| crystal | space group | method | result |
|---|---|---|---|
| tetragonal MnZrV₂O₈ | I4̄ | r2SCAN+U | density 4.88 g/cm³; energy above competing phases 23 meV/atom |
| triclinic Y₄Th₃O₁₂ | P1̄ | DFT (r2SCAN) | density 7.17 g/cm³; energy above competing phases 73 meV/atom; cohesive energy 7.55 eV/atom |